DFT results

BNiScZn$_2$ [P4/mmm, No. 123] by DFT-LDA -> density of states within about 0.2 eV of the Fermi level 0.386 states/eV per atom
AlAuCu [P3m1, No. 156] by DFT (PBEsol) -> density of states within about 0.2 eV of the Fermi level 0.249 states/eV per atom, mean Fermi velocity 10.16 10⁵ m/s, Drude plasma energy (mean over directions) 7.435 eV, Drude plasma energy (in the basal plane) 7.815 eV, Drude plasma energy (along c) 6.611 eV, resistivity times mean free path, ρλ (mean over directions) 9.927 10⁻¹⁶ Ω m²
BiTe3 [P4/mmm] by HSE06 hybrid DFT (remark: doubtful) -> density of states within about 0.2 eV of the Fermi level 0.453 states/eV per atom
θ-NTa [P$\bar{6}$m2, No. 187], +0.75% (10$\bar{1}$0) biaxial strain by r2SCAN meta-GGA -> density of states within about 0.2 eV of the Fermi level 0.027 states/eV per atom, energy relative to the unstrained cell 3.004 meV/atom, mean in-plane stress, positive in tension 5.942 GPa